First-principles data

## Au2 Na2 Te4 U1 (space group C2/m)
r²SCAN+rVV10 results
field gradient Vzz (Au): 7.13 ×10²¹ V/m²
field gradient's asymmetry (Au): 0.31

## Ca2 In1 N2 (space group C2/m)
DFT (r2SCAN) results
energy above hull: 111 meV/atom
cohesive energy: 3.91 eV/atom
states at Fermi level: 0.06 per eV per atom
unenhanced Sommerfeld coefficient: 0.75 mJ/(mol K²)
density: 4.25 g/cm³

## MnAl2Se2S2 (space group C2)
DFT (r2SCAN) results
vibrational free energy (298 K): -2 meV/atom

## CdI2-type vanadium dichloride (space group P3̄m1)
r²SCAN0 results
formation energy: -2.26 eV per atom
expt.: formation enthalpy -110 kcal/mol, or -1.59 eV/atom (CdI2 type, 298 K)

## Cu1 F1 Na1 O4 S1 (space group C2/c)
DFT (r2SCAN) results
rms displacement at 298 K (S, a): 0.098 Å
rms displacement at 298 K (S, b): 0.082 Å
rms displacement at 298 K (S, c): 0.090 Å
rms displacement at 298 K (O, a): 0.120 Å
rms displacement at 298 K (O, b): 0.107 Å
rms displacement at 298 K (O, c): 0.124 Å

## Au2 B2 S3 Se1 (space group C2)
DFT (r2SCAN) results
field gradient Vzz (Au): 30.2 ×10²¹ V/m²
field gradient's asymmetry (Au): 0.11
quadrupole coupling size (Au): 400 MHz
highest NQR line (Au): 200 MHz
field gradient Vzz (B): -0.29 ×10²¹ V/m²

## Cl6 Hg2 K1 Tl1 (space group C2/c)
r²SCAN+rVV10 results
field gradient Vzz (Hg): -39.7 ×10²¹ V/m²
field gradient's asymmetry (Hg): 0.39
quadrupole coupling size (Hg): 371 MHz
highest NQR line (Hg): 190 MHz

## Co3 Ru1 (space group P6̄m2)
DFT (r2SCAN) results
remark: Frozen waves, with the older PAW data and other k-points and smearing, don't reproduce the mode at 144 cm⁻¹, so its frequency and any shift are doubtful
highest mode slope: 2.1 cm-1/GPa
highest mode Gruneisen parameter: 2.04
least Gruneisen parameter of modes from 50 cm-1: 2.0

## MoMn3Ga2C2 (space group P3m1)
r²SCAN + SOC results
magnetic anisotropy constant: -0.26 MJ/m³
magnetic anisotropy energy: -0.051 meV per magnetic atom

## Al2 As2 Ga2 O9 (space group Pbam), at 600 K
DFT (r2SCAN) results
median free path (heat carriers): 36 nm
median lifetime (heat carriers): 9.4 ps

## Al3 Cu1 Se5 (space group P1)
DFT (r2SCAN) results
hole polaron mass: 2.0 m_e

## Ir1 Li1 O6 Ra3 (space group C2/c)
r²SCAN shifted to the HSE06 gap results
direct absorption at 589 nm: 19 per μm

## Fe1 Mn3 (space group Immm)
DFT (r2SCAN) results
universal anisotropy index: 1.4

## Fe2P-type Pd₂Si (101̄0) on top of zircon-type YVO₄ (100)
r²SCAN+rVV10 results
interface dipole: 0.28 eV

## Au2 La1 Zn6 (space group P4/mmm)
DFT (r2SCAN) results
field gradient Vzz (Au): -11.2 ×10²¹ V/m²
field gradient's asymmetry (Au): 0.00

## Si(CN₂)₂ (silicon dicarbodiimide) (space group Pn3̄m), free carriers (electrons)
HSE06 + SOC results
Seebeck coefficient at 300 K (doping 1e+18 per cm³): -672 μV/K
Seebeck coefficient at 300 K (doping 1e+19 per cm³): -476 μV/K
Seebeck coefficient at 300 K (doping 1e+20 per cm³): -295 μV/K
Seebeck coefficient at 300 K (doping 1e+21 per cm³): -130 μV/K